r2SCAN+rVV10 and r2SCAN gives GeO (No. 44) an electron Fröhlich parameter αe of 1.60, an electron polaron stabilization energy of 105 meV, an electron effective mass including polaronic renormalisation of 1.1 m_0, a Fröhlich α (holes) of 2.06, a binding energy E_pol of a hole polaron of 136 meV and a m* (hole polaron) of 2.1 m_0.
DFT-r2SCAN predicts that SrLuCuS3 (Cmcm) has an electron Fröhlich parameter αe of 1.62, an electron polaron stabilization energy of 51 meV, an electron effective mass including polaronic renormalisation of 0.80 m_0, a Fröhlich α (holes) of 1.95, a binding energy E_pol of a hole polaron of 62 meV and a m* (hole polaron) of 1.2 m_0.
DFT-r2SCAN gives ZnGaPS (R3m) an electron Fröhlich parameter αe of 0.403, an electron polaron stabilization energy of 18 meV, an electron effective mass including polaronic renormalisation of 0.36 m_0, a Fröhlich α (holes) of 0.478, a binding energy E_pol of a hole polaron of 21 meV and a m* (hole polaron) of 0.49 m_0.
DFT-r2SCAN gives norsethite BaMgC2O6 (No. 167) an electron Fröhlich parameter αe of 5.50, a Fröhlich α (holes) of 9.49 and an effective LO phonon energy ħω_LO of 41 meV.
r2SCAN+rVV10 and r2SCAN predicts that Cu3TaTe3S (R3m) has an electron Fröhlich parameter αe of 0.103, an electron polaron stabilization energy of 2.7 meV, an electron effective mass including polaronic renormalisation of 1.0 m_0, a Fröhlich α (holes) of 0.063, a binding energy E_pol of a hole polaron of 1.7 meV and a m* (hole polaron) of 0.39 m_0.
DFT-r2SCAN predicts that BeCN2 (I-4m2) has an electron Fröhlich parameter αe of 1.45, an electron polaron stabilization energy of 165 meV, an electron effective mass including polaronic renormalisation of 1.0 m_0, a Fröhlich α (holes) of 1.53, a binding energy E_pol of a hole polaron of 175 meV and a m* (hole polaron) of 1.2 m_0.
DFT-r2SCAN gives MgLi2Si (No. 215) an electron Fröhlich parameter αe of 0.470, an electron polaron stabilization energy of 18 meV, a Fröhlich α (holes) of 0.331, a binding energy E_pol of a hole polaron of 13 meV, a m* (hole polaron) of 0.28 m_0 and an effective LO phonon energy ħω_LO of 38 meV.
DFT-r2SCAN predicts that WCa2O5 (No. 5) has an electron Fröhlich parameter αe of 4.82, an electron polaron stabilization energy of 390 meV, a Fröhlich α (holes) of 4.59, a binding energy E_pol of a hole polaron of 365 meV and an effective LO phonon energy ħω_LO of 75 meV.
DFT-r2SCAN gives LaInAs2O8 (No. 82) an electron Fröhlich parameter αe of 1.92, an electron polaron stabilization energy of 101 meV, an electron effective mass including polaronic renormalisation of 0.49 m_0, a Fröhlich α (holes) of 5.33, a binding energy E_pol of a hole polaron of 295 meV and an effective LO phonon energy ħω_LO of 51 meV.
DFT-r2SCAN gives SnTiO4 (No. 8) an electron Fröhlich parameter αe of 2.69, an electron polaron stabilization energy of 215 meV, an electron effective mass including polaronic renormalisation of 2.4 m_0, a Fröhlich α (holes) of 2.89, a binding energy E_pol of a hole polaron of 232 meV and a m* (hole polaron) of 3.1 m_0.
DFT-r2SCAN gives KTmS2 (R-3m) an electron Fröhlich parameter αe of 2.00, an electron polaron stabilization energy of 74 meV, an electron effective mass including polaronic renormalisation of 0.84 m_0, a Fröhlich α (holes) of 2.32, a binding energy E_pol of a hole polaron of 86 meV and a m* (hole polaron) of 1.4 m_0.
r2SCAN+rVV10 and r2SCAN predicts that KAl2(PO4)2(OH)·4H2O (Pba2) has an electron Fröhlich parameter αe of 2.54, an electron polaron stabilization energy of 205 meV, an electron effective mass including polaronic renormalisation of 0.90 m_0 and an effective LO phonon energy ħω_LO of 78 meV.